Task: estimate the r2SCAN result for LaYBi2O4Se2 (Amm2).
Answer: Y–neighbour distance averaged over the 4 closest atoms 2.262 Å